DFT results

Crystal & System & Functional & Remark & NQCC C_Q for Ga-71 [MHz] \\
\hline
non-crystalline InGaZnO4 formed by cooling at 270 kelvin per picosecond & Ga atom (bonded to 4 O; 3.11 Å from the defect) at an O vacancy holding one H (charge +1; as H on metal; the missing O was bonded to 1 In and 2 Zn; nearest metals Zn at 1.8 Å, In at 2.2 Å, Zn at 2.3 Å, In at 2.8 Å and Ga at 3.1 Å) & LAK on r²SCAN geometries & such values missed their lab check; a learned potential made the glass; includes a lasting rearrangement of the glass & -20.0 \\